r²SCAN run on pyrite FeS2 finished: shear modulus G = 145 GPa, Young's modulus of elasticity = 332 GPa, Poisson's ratio ν = 0.14, theoretical density = 5.05 g cm⁻³, bulk modulus (K) = 155 GPa, universal anisotropy index A^U = 0.24; vs expt.: shear modulus 125.7 GPa (pyrite, single crystal, 298 K), Young's modulus 286.8 GPa (pyrite, 298 K, average value), Poisson's ratio 0.16 (pyrite), density 5 g/cm³ (pyrite), bulk modulus 147.4 GPa (pyrite, adiabatic)
r²SCAN run on VCrIr2 (P4/mmm) finished: shear modulus G = 145 GPa, Young's modulus of elasticity = 368 GPa, Poisson's ratio ν = 0.27, theoretical density = 14.9 g cm⁻³, bulk modulus (K) = 266 GPa, universal anisotropy index A^U = 0.45
r2SCAN+rVV10 run on monoclinic Pd2TiTe3 (palladium titanium telluride) (P2_1/m) finished: shear modulus G = 15.1 GPa, Young's modulus of elasticity = 39.6 GPa, Poisson's ratio ν = 0.31, theoretical density = 7.30 g cm⁻³, bulk modulus (K) = 32.9 GPa, universal anisotropy index A^U = 1.9
r²SCAN run on orthorhombic Ag-Zn-Al compound Ag4Zn2Al (Cmmm) finished: shear modulus G = 30.1 GPa, Young's modulus of elasticity = 81.7 GPa, Poisson's ratio ν = 0.36, theoretical density = 8.24 g cm⁻³, bulk modulus (K) = 94.1 GPa, universal anisotropy index A^U = 1.8
r²SCAN run on tetragonal Mg-Au-Al compound MgAu2Al (P4/mmm) finished: shear modulus G = 32.6 GPa, Young's modulus of elasticity = 89.6 GPa, Poisson's ratio ν = 0.37, theoretical density = 11.1 g cm⁻³, bulk modulus (K) = 116 GPa, universal anisotropy index A^U = 2.6
r²SCAN run on CrTi2Se4 (C2/m) finished: shear modulus G = 41.2 GPa, Young's modulus of elasticity = 102 GPa, Poisson's ratio ν = 0.24, theoretical density = 5.41 g cm⁻³, bulk modulus (K) = 66.1 GPa, universal anisotropy index A^U = 0.14
r2SCAN+U run on Cs2NaMnF6 (I4/mmm) finished: shear modulus G = 21.2 GPa, Young's modulus of elasticity = 54.2 GPa, Poisson's ratio ν = 0.28, theoretical density = 4.57 g cm⁻³, bulk modulus (K) = 40.5 GPa, universal anisotropy index A^U = 0.42
r²SCAN run on GaSnO(BO3) (Pnma) finished: shear modulus G = 54.3 GPa, Young's modulus of elasticity = 135 GPa, Poisson's ratio ν = 0.25, theoretical density = 5.17 g cm⁻³, bulk modulus (K) = 82.5 GPa, universal anisotropy index A^U = 1.6